{"compound": "polar orthorhombic (Pca21) ZrO₂ with Sc on 12.5% of the cation sites and compensating vacancies on 3.12% of the O sites", "system": "(111)-oriented film, ε = 0% (biaxial), one Zr₂₈Sc₄O₆₂ special quasirandom structure, monodomain, x1 along the long cell axis, x3 along P referenced to fluorite", "method": "LDA", "remark": "not checked against measurements; the polar phase is strongly distorted", "e31 [C/m²]": 3.30, "e32 [C/m²]": -1.17, "e15 [C/m²]": 0.39, "e24 [C/m²]": 1.20}